BEEF-vdW predicts that Al1 Ga1 K2 Te4 [I4̄2m] has a formation energy of -0.77 eV/atom.

hybrid DFT (HSE06) gives C1 Hf2 N2 Nb2 [Imm2] a volume of 12.7 Å³/atom.

MS2 predicts that half-Heusler TiRhBi has a formation energy of -0.58 eV/atom.

PET-OMAD-S (machine-learned potential) gives C3 Ge1 Hf4 [Pm3̄m] a bulk modulus of 229 GPa.

BEEF-vdW gives Al1 Cu2 In1 Te4 [I4̄] a formation energy of -0.30 eV/atom.

HISS gives HfZrMoN3 [P-6m2] a density of states within about 0.4 eV of the Fermi level of 0.419 states/eV per atom.

DFT (r2SCAN) gives B2AlInPAs3 [Cm] a density of 4.627 g/cm³, a mean distance to the nearest neighbour of 2.164 Å, a lattice constant a of 14.16 Å, a lattice constant b of 3.711 Å, a lattice constant c of 6.411 Å and a β of the conventional cell of 116.8 °.

PET-OMat-S (machine-learned potential) predicts that TaNb5N10 [Cm] has a transverse speed of sound in a polycrystal of 3.722 km/s and an elastic Debye temperature of 524.6 K.